First-principles data

Formula  Space group  Method  Calculated minimum direct energy gap [eV]  Calculated energy gap including spin-orbit interaction [eV]
C2H6KNO4S2  P21/c  HSE06 hybrid DFT  7.35  7.24
Rb2HfS4  Pbca, no. 61  r2SCAN+rVV10  2.47  2.40